- ordered PbZr0.5Ti0.5O3 (space group Pmm2, No. 25): GGA-PBE (remark: doubtful) lattice constant c 4.485 Å